| crystal | space group | case | theory | remark | result |
|---|---|---|---|---|---|
| ordered CaPdSn₁.₅Ge₀.₅ | Cm, No. 8 | - | r2SCAN | - | formation energy -0.7 eV/atom |
| iridium oxide(101) | P4₂/mnm, No. 136 | 10.3 Å thin film | r2SCAN | - | work function 5.3 eV |
| In1 Ru1 Sc1 Zr1 | P4mm, No. 99 | Ti atom occupying a Sc lattice site, site fraction 1/8 | BEEF-vdW | doubtful: it includes the strain energy of another functional's geometry | substitution energy 0.7 eV |
| BiSF | P63mc | (11-20) surface, 8.1 Å film | N12 | - | calculated band gap 2.2 eV |
| Mg2 Rh2 Sr1 | I4/mmm, No. 139 | - | PBEsol+DMFT | - | largest lasting moment of a d shell in the paramagnet 0.046 μB; largest instantaneous moment of a d shell 0.952 μB |
| ordered Ga₃.₅Al₀.₅N₃P | P3m1, No. 156 | S atom occupying a P lattice site (next to 1 Al and 3 Ga), site fraction 1/8 | HSE06 | - | substitution energy -0.4 eV |
| Ti4RuPd | P4/mmm | (110) surface, 8.6 Å film | PBEsol | - | density of states within about 0.2 eV of the Fermi level 1.162 states/eV per atom |
| Ag3 Cu2 Ir1 Ni6 | Immm, No. 71 | - | r2SCAN | doubtful | formation energy 0.3 eV/atom |
| Ga2 Ge1 Se1 | I4̄2d, No. 122 | - | vdW-DF-cx | - | electron effective mass 0.02 m_e |
| Ag1 Pt1 Y1 | - | (010) slab, ~14 Å thick, indexed on the ordered crystal's axes | PBEsol | - | density of states within about 0.2 eV of the Fermi level 0.479 states/eV per atom |
| Ruddlesden–Popper Ca₃Mn₂O₇ | Cmc2₁, No. 36 | Cr atom occupying a Mn lattice site, site fraction 1/8 | r2SCAN | not the ground state; doubtful | substitution energy -0.1 eV |
| Al3 Co1 Ir1 Ni1 | Amm2, No. 38 | neutral Al vacancy (next to 6 Al, 2 Co, 2 Ir and 4 Ni), 24-atom simulation cell, with respect to the elemental phases | r2SCAN | - | formation energy 3.0 eV |